{"compound": "methylated a-SiO₂ representing SiOCH, with surface densities of 2.8 nm⁻² for Si-CH₃ and 1.4 nm⁻² for OH", "system": "reaction O-[C3H9Si]* + TiBr4 → O-TiBr3* + [C3H9Si]Br at a full inhibitor layer of (dimethylamino)trimethylsilane (bound by SiMe3(NMe2) + H* → SiC3H9* + C2H7N; 0.7 per nm²), 1.45 nm² surface unit cell, gas-phase pressure of 10 Pa", "method": "transition-state theory on ωB97M-V//r²SCAN+rVV10", "remark": "not checked against measurements; one patch of a glass that a learned potential made; the slab may have a lower form; with estimated vibrations", "log10 of the net rate per site in s⁻¹ at 250 °C, for this reaction in the absence of competing ones": -11.9, "log10 of the net rate per site in s⁻¹ at 400 °C, for this reaction in the absence of competing ones": -9.3, "log10 of the net rate per site in s⁻¹ at 550 °C, for this reaction in the absence of competing ones": -7.5}
{"compound": "amorphous HfO2 with 6.7 OH per nm²", "system": "reaction [C6H5S]* + HfCp(NMe2)3 → NMe2* + [C6H5S]Hf(C5H5)(NMe2)2 (HfCp(NMe2)3 = (cyclopentadienyl)tris(dimethylamido)hafnium) at a full inhibitor layer of benzenethiol (bound by PhSH + OH* → C6H5S* + H2O; 4.2 per nm²), 1.19 nm² cell, gas at 10 Pa", "method": "transition-state theory on ωB97M-V//r²SCAN+rVV10", "remark": "not checked against measurements; a higher saddle may lie on the way; from a constrained structure, not a true saddle; one patch of a glass that a learned potential made; with estimated vibrations", "log10 of the net rate per site in s⁻¹ at 150 °C, for this reaction in the absence of competing ones": -33.1, "log10 of the net rate per site in s⁻¹ at 250 °C, for this reaction in the absence of competing ones": -28.2, "log10 of the net rate per site in s⁻¹ at 350 °C, for this reaction in the absence of competing ones": -24.8}
{"compound": "bare TiN(100)", "system": "reaction MoCp2H2 → MoH2(C5H5)* + C5H5* (MoCp2H2 = bis(cyclopentadienyl)dihydridomolybdenum) at a full inhibitor layer of acetic acid (bound by AcOH → C2H3O2* + ½ H2; 5.6 per nm²), 1.78 nm² cell, gas at 10 Pa", "method": "transition-state theory on rev-vdW-DF2//r²SCAN+rVV10", "remark": "not checked against measurements; from a constrained structure, not a true saddle; the final products' energy is unknown; with estimated vibrations", "log10 of the net rate per site in s⁻¹ at 150 °C, for this reaction in the absence of competing ones": -54.8, "log10 of the net rate per site in s⁻¹ at 250 °C, for this reaction in the absence of competing ones": -44.5, "log10 of the net rate per site in s⁻¹ at 350 °C, for this reaction in the absence of competing ones": -37.5}
{"compound": "bare Cu(111) surface", "system": "reaction RuCp2 → C10H9Ru* + H* (by C-H scission; RuCp2 = bis(cyclopentadienyl)ruthenium) at a full inhibitor layer of 3-hexyne (bound by hexyne → C6H9* + ½ H2; 2.7 per nm²), 1.48 nm² surface unit cell, gas-phase pressure of 10 Pa", "method": "transition-state theory on rev-vdW-DF2//r²SCAN+rVV10", "remark": "not checked against measurements; an unconfirmed saddle; assumes that the H is carried off; the inhibitors move aside, over an unknown barrier; with estimated vibrations", "log10 of the net rate per site in s⁻¹ at 150 °C, for this reaction in the absence of competing ones": -17.8, "log10 of the net rate per site in s⁻¹ at 250 °C, for this reaction in the absence of competing ones": -14.3, "log10 of the net rate per site in s⁻¹ at 350 °C, for this reaction in the absence of competing ones": -12.0}
{"compound": "amorphous Al₂O₃ surface with an OH density of 7.2 nm⁻²", "system": "reaction [C2H5O]* + MoO2Cl2 → Cl* + [C2H5O]MoO2Cl at a full inhibitor layer of ethanol (bound by EtOH + OH* → C2H5O* + H2O; 5.4 per nm²), less one molecule per cell,, 1.11 nm² surface unit cell, gas-phase pressure of 10 Pa", "method": "transition-state theory on r²SCAN+rVV10", "remark": "not checked against measurements; one patch of a glass that a learned potential made; the slab has a lower form; with estimated vibrations", "log10 of the net rate per site in s⁻¹ at 250 °C, for this reaction in the absence of competing ones": 2.9, "log10 of the net rate per site in s⁻¹ at 400 °C, for this reaction in the absence of competing ones": 2.1, "log10 of the net rate per site in s⁻¹ at 550 °C, for this reaction in the absence of competing ones": 1.5}
{"compound": "bare W(110)", "system": "reaction SiH2(NEt2)2 → SiH(NEt2)2* + H* (SiH2(NEt2)2 = bis(diethylamino)silane), 1.13 nm² cell, gas at 10 Pa", "method": "transition-state theory on optB88-vdW//r²SCAN+rVV10", "remark": "r2SCAN+rVV10 missed its lab check on sticking probabilities; assumes that the H is carried off; crowded by its periodic images", "log10 of the net rate per site in s⁻¹ at 150 °C, for this reaction in the absence of competing ones": 4.3, "log10 of the net rate per site in s⁻¹ at 250 °C, for this reaction in the absence of competing ones": 4.2, "log10 of the net rate per site in s⁻¹ at 350 °C, for this reaction in the absence of competing ones": 4.2, "log10 of the net rate per site in s⁻¹ at 450 °C, for this reaction in the absence of competing ones": 4.2}
{"compound": "bare Ru(0001) surface", "system": "reaction Ru(EtCp)(NC4H4) → Ru(EtCp)* + NC4H4* (Ru(EtCp)(NC4H4) = (ethylcyclopentadienyl)(pyrrolyl)ruthenium) at a full inhibitor layer of (dimethylamino)trimethylsilane (bound by SiMe3(NMe2) → SiC5H14N* + ½ H2; 1.9 per nm²), less one molecule per cell,, 1.57 nm² surface unit cell, gas-phase pressure of 10 Pa", "method": "transition-state theory on rev-vdW-DF2//r²SCAN+rVV10", "remark": "not checked against measurements; from a constrained structure, not a true saddle; the product can fall back, so it assumes a further step that takes 1 s; with estimated vibrations", "log10 of the net rate per site in s⁻¹ at 150 °C, for this reaction in the absence of competing ones": -0.5, "log10 of the net rate per site in s⁻¹ at 250 °C, for this reaction in the absence of competing ones": -0.3, "log10 of the net rate per site in s⁻¹ at 350 °C, for this reaction in the absence of competing ones": -0.1}
{"compound": "a-Si₃N₄ with an areal density of 4.3 per nm² for NH₂ and 4.3 per nm² for NH", "system": "reaction NMe3 → C3H9N* (in which the surface's N-Si bond parts; NMe3 = trimethylamine), 1.16 nm² surface unit cell, gas-phase pressure of 10 Pa", "method": "transition-state theory on ωB97M-V//r²SCAN+rVV10", "remark": "r2SCAN+rVV10 missed its lab check on sticking probabilities; its edge-sharing tetrahedra may be unusually reactive; one patch of a glass that a learned potential made; other bonds change too; the product can fall back, so it assumes a further step that takes 1 s; the slab has a lower form", "log10 of the net rate per site in s⁻¹ at 150 °C, for this reaction in the absence of competing ones": -9.9, "log10 of the net rate per site in s⁻¹ at 250 °C, for this reaction in the absence of competing ones": -10.5, "log10 of the net rate per site in s⁻¹ at 350 °C, for this reaction in the absence of competing ones": -11.0, "log10 of the net rate per site in s⁻¹ at 450 °C, for this reaction in the absence of competing ones": -11.3}
{"compound": "Cu₂O(100) with 5.6 bridging OH/nm² (model of native copper oxide)", "system": "reaction [C4H9O3P]H* + Ru(EtCp)2 → [C4H9O3P]Ru(EtCp)* + EtCpH (Ru(EtCp)2 = bis(ethylcyclopentadienyl)ruthenium) at a full inhibitor layer of butylphosphonic acid (bound by BuPO3H2 + OH* → PC4H10O3* + H2O; 5.6 per nm²), 1.43 nm² surface unit cell, gas-phase pressure of 10 Pa", "method": "transition-state theory on optB88-vdW//r²SCAN+rVV10", "remark": "not checked against measurements; a surface atom is drawn up, over an unknown barrier; crowded by its periodic images; from a constrained structure, not a true saddle; the final products' energy is unknown; with estimated vibrations", "log10 of the net rate per site in s⁻¹ at 150 °C, for this reaction in the absence of competing ones": -91.3, "log10 of the net rate per site in s⁻¹ at 250 °C, for this reaction in the absence of competing ones": -73.9, "log10 of the net rate per site in s⁻¹ at 350 °C, for this reaction in the absence of competing ones": -62.1}
{"compound": "amorphous Ta₂O₅ surface with an OH density of 4.7 nm⁻²", "system": "reaction Hacac → acac* + H* (by O-H scission; Hacac = acetylacetone (enol)), 1.27 nm² surface unit cell, gas-phase pressure of 10 Pa", "method": "transition-state theory on ωB97M-V//r²SCAN+rVV10", "remark": "r2SCAN+rVV10 missed its lab check on sticking probabilities; one patch of a glass that a learned potential made; the product can fall back, so it assumes a further step that takes 1 s; the product is barely a minimum; the slab has a lower form; with estimated vibrations", "log10 of the net rate per site in s⁻¹ at 150 °C, for this reaction in the absence of competing ones": -3.1, "log10 of the net rate per site in s⁻¹ at 250 °C, for this reaction in the absence of competing ones": -4.3, "log10 of the net rate per site in s⁻¹ at 350 °C, for this reaction in the absence of competing ones": -6.0, "log10 of the net rate per site in s⁻¹ at 450 °C, for this reaction in the absence of competing ones": -7.3}
{"compound": "bare Mo(110) surface", "system": "reaction Mo(NMe2)4 → Mo(NMe2)3* + NMe2* (Mo(NMe2)4 = tetrakis(dimethylamido)molybdenum) at a full inhibitor layer of butanethiol (bound by BuSH → C4H9S* + ½ H2; 5.9 per nm²), 1.54 nm² surface unit cell, gas-phase pressure of 10 Pa", "method": "transition-state theory on rev-vdW-DF2//r²SCAN+rVV10", "remark": "not checked against measurements; a surface atom is drawn up, over an unknown barrier; from a constrained structure, not a true saddle; the final products' energy is unknown; with estimated vibrations", "log10 of the net rate per site in s⁻¹ at 150 °C, for this reaction in the absence of competing ones": -91.7, "log10 of the net rate per site in s⁻¹ at 250 °C, for this reaction in the absence of competing ones": -75.2, "log10 of the net rate per site in s⁻¹ at 350 °C, for this reaction in the absence of competing ones": -64.0}